Computed values

Compound  System  Method  Remark  Optical effective mass along a (undoped host with as many electrons in rigid bands) [m_e]  Optical effective mass along b (undoped host with as many electrons in rigid bands) [m_e]  Optical effective mass along c (undoped host with as many electrons in rigid bands) [m_e]
orthorhombic Pmc2₁ MgZnO$_2$ with F at 2.6×10²¹ cm⁻³ on 6.25% of O sites  ordered alloy, periodic array of neutral dopants, site beside 2 Mg and 2 Zn, at the undoped r2SCAN lattice, site symmetry m, no spin-orbit coupling  LAK on r²SCAN geometries  the same calculation in HSE06 missed its lab check; another form is close in energy, and other methods may prefer it  0.587  0.606  0.596